DFT results

GGA-PBE gives a sheet of VMoS4 a work function of 5.93 eV.

GGA-PBEsol gives a 2D sheet of ordered W₀.₅Mo₀.₅Te₂ (+0.75% biaxial strain in its plane) a work function of 4.53 eV.

GGA-PBE predicts that a 2D sheet of MnFeBr₄ has a work function of 5.27 eV.

HSEsol predicts that a 2D sheet of ordered Ta₀.₅Nb₀.₅Te₂ (remark: doubtful: this k-mesh is coarse for a metal) has a work function of 5.04 eV.

WC gives a 2D sheet of AlGaCuS₄ (remark: doubtful) a work function of 6.60 eV.

revPBE gives a 2D sheet of TiSnS₄ (-3% biaxial strain in its plane) (remark: doubtful) a work function of 6.07 eV.

GGA-PBE predicts that a 2D sheet of HfSn₂Te₃S₂Se (-1% biaxial strain in its plane) has a work function of 5.39 eV.

revPBE predicts that a 2D sheet of ReTe₂ has a work function of 3.81 eV.